Computed values

Crystal	Case	Method	Remark	Result
C2H6 on a β-Si3N4(0001) substrate with OH and NH areal densities of 6.0 and 6.0 nm⁻², respectively	molecular adsorption, coverage 0.67 nm⁻²	r²SCAN+rVV10	the surface is metastable, as it has a lower form	net Bader charge of the adsorbate 0.01 e; VL shift upon adsorption -0.10 eV
MoO(OH)Br2 on β-Mo2N(001) with both Mo and N atoms in the terminating layer	-	rev-vdW-DF2	-	net Bader charge of the adsorbate -1.24 e; work function shift on adsorption at 1 adsorbate per 1.08 nm² 0.19 eV; ω_max of the adsorbate (harmonic) 3568 cm^-1
H2O2 adsorbed on bare Co(0001)	coverage 1.19 per nm², intact	r²SCAN+rVV10	at best metastable, as a reacted form is lower in r2SCAN+rVV10	net Bader charge of the adsorbate -0.07 e; ΔΦ -0.07 eV; absolute value of the Hirshfeld magnetic moment on the adsorbate 0.04 μ_B
Ta(HN(CH3)2)N adsorbed on N-terminated ε-TaN(10-11)	-	rev-vdW-DF2	-	net Bader charge of the adsorbate -0.36 e; work function shift on adsorption at 1 adsorbate per 1.12 nm² -0.95 eV; ω_max of the adsorbate (harmonic) 3139 cm^-1
HNEt2 adsorbed on α-cristobalite SiO2(101) with 2.4 OSiMe3 and 2.4 OH per nm²	coverage 0.61 per nm², intact	r²SCAN+rVV10	distant slab atoms move, so it may depend on the cell's size; one of several forms of this termination	net Bader charge of the adsorbate 0.06 e; VL shift upon adsorption -0.33 eV
Ru(dmbd)(CO)2 adsorbed on Ru/Si-terminated CsCl-type RuSi(110)	dmbd: 2,3-dimethylbutadiene	rev-vdW-DF2	-	net Bader charge of the adsorbate -0.38 e; work function shift on adsorption at 1 adsorbate per 1.7 nm² -0.54 eV; ω_max of the adsorbate (harmonic) 3121 cm^-1
cyclo[CCCHCHCHCH]* on Al-terminated RuAl(100)	-	rev-vdW-DF2	-	net Bader charge of the adsorbate -1.52 e; work function shift on adsorption at 1 adsorbate per 1.07 nm² 0.65 eV; ω_max of the adsorbate (harmonic) 3080 cm^-1
c-C(CHCH)CHCHCHCH/Rh(111)	-	rev-vdW-DF2	-	net Bader charge of the adsorbate -0.38 e; work function shift on adsorption at 1 adsorbate per 1.01 nm² -1.03 eV; ω_max of the adsorbate (harmonic) 3098 cm^-1
Ru(C2H5)Cp adsorbed on Ru(10-11)	-	rev-vdW-DF2	-	net Bader charge of the adsorbate -0.51 e; work function shift on adsorption at 1 adsorbate per 0.93 nm² -1.19 eV; ω_max of the adsorbate (harmonic) 3084 cm^-1
SiH2I2/Si0.5Ge0.5(100) adsorption system, clean p(2×2) substrate with buckled dimers	molecular adsorption, coverage 0.82 nm⁻²	r²SCAN+rVV10	one random arrangement of the alloy; at best metastable, as a reacted form is lower in r2SCAN+rVV10	net Bader charge of the adsorbate 0.09 e; VL shift upon adsorption -0.52 eV
SiC(ads) on Mo3Si(110) with Si termination	-	rev-vdW-DF2	-	net Bader charge of the adsorbate -1.31 e; work function shift on adsorption at 1 adsorbate per 1.35 nm² 0.08 eV; ω_max of the adsorbate (harmonic) 941 cm^-1
O2 on the 2×1 reconstructed Ge(100) surface terminated by one Cl per dimer atom	molecular adsorption, coverage 0.78 nm⁻²	r²SCAN+rVV10	distant slab atoms move, so it may depend on the cell's size; at best metastable, as a reacted form is lower in r2SCAN+rVV10; a bond of the surface opens	net Bader charge of the adsorbate -1.29 e; VL shift upon adsorption 0.03 eV; absolute value of the Hirshfeld magnetic moment on the adsorbate 0.00 μ_B
cyclo[CCCCHCHCH]* on Al-terminated Al3Ti(110)	-	rev-vdW-DF2	-	net Bader charge of the adsorbate -2.75 e; work function shift on adsorption at 1 adsorbate per 1.4 nm² -0.33 eV; ω_max of the adsorbate (harmonic) 3088 cm^-1
atomic N adsorbed on fluorinated monoclinic HfO2(-111), with 18.3 F per nm²	areal density of adsorbates: 0.76 nm⁻²	r²SCAN+rVV10	the surface is metastable, as it has a lower form; a bond of the surface opens	net Bader charge of the adsorbate -0.47 e; VL shift upon adsorption -0.60 eV; absolute value of the Hirshfeld magnetic moment on the adsorbate 0.65 μ_B
SiCl adsorbed on the Si-terminated (112) surface of tetragonal MoSi2 precovered with Si at 4.8 nm⁻²	periodic surface cell of 1.24 square nanometres	rev-vdW-DF2	-	net Bader charge of the adsorbate -0.07 e; Δφ on adsorption 0.03 eV; ω_max of the adsorbate (harmonic) 530 cm^-1
octafluorocyclobutane adsorbed on bare MgO(100)	molecular adsorption, coverage 0.71 nm⁻²	r²SCAN+rVV10	-	net Bader charge of the adsorbate -0.09 e; VL shift upon adsorption -0.20 eV